Simulation summary

PBEsol ΔSCF on r2SCAN+rVV10 geometries predicts that a surface Ir atom (bonded to 9 Ir, and to F of the adsorbate; 1.2 Å below the adsorbate-free surface's top heavy atom; one of 3 alike) beside reacted ClF3 (split into Cl (on Ir) and 3 × F (on Ir)) on Ir(111) surface with a 1/4 ML (2×2) oxygen overlayer in fcc hollow sites (adsorbed at a surface density of 0.98 × 10¹⁴ per cm²) (remark: its lab check passed, but had no case like this; other products may be lower) has a core-level Ir 4f7/2 binding energy (from the Fermi level, calibrated to one measured line) of 60.83 eV and a core-level Ir 4f7/2 binding-energy shift (relative to the substrate's own line) of 0.02 eV.
PBEsol predicts that substitutional Si on the Rh site (Si(Rh)) in RhAl (Pm-3m, No. 221) (remark: not checked against measurements) has a formation energy relative to that of Si's most stable site (extreme Rh-rich limit, where a native defect costs no energy) of 4.63 eV, a formation energy relative to that of Si's most stable site (extreme Al-rich limit, where a native defect costs no energy) of 0.96 eV and a formation energy relative to that of Si's most stable site (chemical potentials midway between their two extremes) of 2.80 eV.
r2SCAN+rVV10 predicts that a free-standing (111) film of 5 cation layers cut from polar orthorhombic (Pca21) Hf0.5Zr0.5O2 (polar axis c, Hf and Zr in alternate planes, in-plane lattice relaxed, with areas as cut, with 1 × (OH⁻ added on the positive face and H⁺ added on the negative face) per 45 Å² cell) (remark: not checked against measurements) has a polar displacement in the film's middle as a share of the bulk's (along the bulk's direction) of 108 %, a polar displacement of the cations relative to the anions in the film's middle (in-plane magnitude) of 0.252 Å and a polar displacement of the cations relative to the anions in the film's middle (toward the positive face) of 0.185 Å.
r2SCAN ΔSCF on r2SCAN+rVV10 geometries gives an N atom (bonded to 2 H and N; donating an H bond to F) of intact adsorbed N2H4 on (2×1)-reconstructed Si(100) surface with each dimer atom capped by one F (adsorbed at a surface density of 0.85 × 10¹⁴ per cm²) a core-level N 1s binding energy (from the vacuum level of the adsorbate-free surface, calibrated to one measured line) of 406.40 eV.
HSE06 on r2SCAN geometries gives an In atom (bonded to 6 O; to 5 O without the defect; 2.56 Å from the defect) at interstitial H (charge -1; as a hydroxyl; nearest metals Ga at 2.4 Å, In at 2.6 Å, In at 2.7 Å, Ga at 2.7 Å and Ga at 2.9 Å) in low-density a-InGaZnO4 (ρ = 5.53 g/cm³) (remark: such values missed their lab check, which had only other elements; a learned potential made the glass; metals trap two of the electrons, and in HSE06 such forms are almost never as stable as charge +1) a quadrupole coupling C_Q of ¹¹⁵In of 182 MHz.
transition-state theory on rev-vdW-DF2//r2SCAN+rVV10 predicts that the reaction Ge-H* + SiMe3(NMe2) → Ge-SiMe3* + HNMe2 (SiMe3(NMe2) = (dimethylamino)trimethylsilane) on Si0.5Ge0.5(100)-(2×1):H (1 H per dimer atom) (cell footprint 1.22 nm², gas pressure set to 10 Pa) (remark: this method missed its lab check on sticking probabilities; one random arrangement of the alloy) has a Arrhenius activation energy of the reaction from the adsorbed state (250 °C) of 0.96 eV, a log10 of the rate constant of the reaction from the adsorbed state in s⁻¹ (250 °C) of 1.7, a log10 of the reverse rate constant in s⁻¹ (250 °C) of 2.3 and a log10 of the reaction probability per collision (250 °C) of -11.8.
RPBE//rev-vdW-DF2 gives BC adsorbed on the (10-12) facet of TaSi2 with Si as the terminating layer (remark: the same calculation in rev-vdW-DF2 missed its lab check) a formation energy (against BH3(g), CH4(g) and H2(g)) of 0.91 eV.
optB88-vdW//rev-vdW-DF2 predicts that the reaction HI* → H* + I* on Al-terminated θ-CuAl2(001) precovered with 10.9 F per nm² (1.46 nm² cell) (remark: the same calculation in rev-vdW-DF2 missed its lab check on clean surfaces' barriers; the surface itself rearranges; the layer has a lower arrangement that the search missed; counts from the reactant's rearranged layer; the top may be too high, as its layer is in a higher form than the reactant's; the search may have missed a lower arrangement of the layer; may include a further rebuilding of the surface; only an estimate, as no saddle converged; the top lies below the separated reactants or products) has a reverse activation barrier from the separately adsorbed products of 2.10 eV.
r2SCAN+rVV10 predicts that tetragonal (P42/nmc) HfO2 with Pb on 3.12% of the cation sites and compensating vacancies on 1.56% of the O sites (stress-free, one quasi-random Hf31PbO63 cell) (remark: not checked against measurements; the tetragonal cell is distorted, and is tetragonal only on average) has a Hill bulk modulus of 213 GPa and a Hill shear modulus of 84 GPa.
harmonic transition-state theory on rev-vdW-DF2 predicts that the transfer of one nitrogen atom from adsorbed MoNCl4 to the Mo/N-terminated β-Mo2N(001) surface to leave adsorbed MoCl4 (remark: this method missed its lab check on barriers; the program warned about an electronic state; a much lower path may exist) has a log10 of the forward rate constant in s⁻¹ (200 °C) of -3.8, a log10 of the forward rate constant in s⁻¹ (300 °C) of -0.9, a log10 of the forward rate constant in s⁻¹ (400 °C) of 1.1 and a log10 of the backward rate constant in s⁻¹ (300 °C, per site at unit coverages) of -8.7.
r2SCAN+rVV10 predicts that the reaction I(g) → I(surface) on initially bare Cu(111), after adsorbing 9.1 I per nm² (0.66 nm² cell) (remark: this method missed its lab check; a rebuilt layer, which a real surface needn't reach) has a mean reaction energy (from zero up to this coverage) of -2.38 eV.
PBE0-D3(BJ)//ωB97X-D3(BJ) gives the dissociation of TaH2Cl2 into TaHCl2 and H in the gas phase (remark: not checked against measurements) a bond dissociation energy at 0 K of 2.87 eV.